Simulation summary

Compound & Case & Theory & Remark & log10 uptake rate on Mo(110) minus log10 uptake rate on SiO$_{2}$ at 150 °C & log10 uptake rate on Mo(110) minus log10 uptake rate on SiO$_{2}$ at 250 °C & log10 uptake rate on Mo(110) minus log10 uptake rate on SiO$_{2}$ at 350 °C \\
\hline
bare Mo(110) versus amorphous SiO2 with 4.1 OH per nm² & initial uptake of Mo(CO)6 after the inhibitor 1-hexyne (100 Pa; a full layer wherever it stays), precursor at 10 Pa & transition-state theory on r2SCAN+rVV10 (no better than guessing on published processes) & this method missed its lab check on sticking probabilities; first steps on ideal surfaces, not a film's selectivity; one patch of a glass that a learned potential made; the slab has a lower form; this approach missed its lab check on selectivity; uptake on Mo(110) may be too low & -61.9 & -50.6 & -43.0 \\